First-principles data

crystal  case  functional  remark  ⁶⁷Zn NMR quadrupolar coupling parameter C_Q [MHz]  asymmetry parameter η of the electric field gradient tensor
reduced-density amorphous InGaZnO4 (ρ = 5.53 g cm⁻³)  Zn atom (bonded to 4 O at 1.92 to 2.04 Å), pristine, quenched model 2  r2SCAN meta-GGA  such values missed their lab check; a learned potential made the glass  17.5  0.73